DFT results

## Nb3WMo2, (010) film, about 8 Å thick ({100} on the underlying tetragonal axes)
GGA-PBEsol results
density of states within about 0.2 eV of the Fermi energy: 1.045 states/eV per atom

## Ge1 Li1 Pd1 Sc1 [F-43m]
r²SCAN results
formation enthalpy: -0.81 eV atom⁻¹

## K2SCl6 [Fm-3m]
WC results
effective mass of electrons: 0.47 m0

## Nb6Mo5Pt [Immm], (001) surface, 13.5 Å film
GGA-PBEsol results
density of states within about 0.2 eV of the Fermi energy: 0.807 states/eV per atom

## Ge4 S2 Se1 Te1 [P2_1/m], (010) surface, 5.9 Å thick
r²SCAN results
E_vac − E_VBM: 4.82 eV

## O6 Ta1 Ti2 [P4_2/mnm], oxygen-site chlorine (site 1 of 2), 1 in every 24 substituted
r²SCAN results
unit cell dimension a: 4.733 Å
lattice constant c: 9.091 Å
⟨d_NN⟩ (dopant site, 3-fold coordination): 2.374 Å
lattice volume change on a per-atom basis: 2.978 %

## In1 Sb2 Zn2 [P-3m1], (10-11) surface, 13.4 Å thick
r²SCAN+SOC results
density of states within about 0.2 eV of the Fermi energy: 0.352 states/eV per atom

## defect chalcopyrite ZnGa2Se4, zinc-site cadmium, 1 in every 5 substituted
r²SCAN+rVV10 results
remark: doubtful: it includes the strain energy of another functional's geometry
energy of substitution: 0.24 eV

## Al1 Mo1, (100) slab, ca. 8 Å thick, outermost aluminum exchanged for silicon
GGA-PBEsol results
work function: 4.22 eV

## Mg3AuAg2 [P4/mmm]
r²SCAN results
formation enthalpy: -0.35 eV atom⁻¹

## Mg5La2Y [I4/mmm], (110) surface, 12.9 Å film
GGA-PBEsol results
work function: 3.38 eV

## Pd5PtCu4 [P2/m]
HISS results
calculated band-gap energy: 0.00 eV